Calculated properties

Calculations on the (001) surface of FrVTe2 (space group C2/c) (8.5 Å film) with DFT-PBEsol yield a density of states within about 0.2 eV of the Fermi energy of 0.655 states/eV per atom, a spin polarization near EF of 78.99 % and a largest atomic spin magnetic moment of 2.008 μB.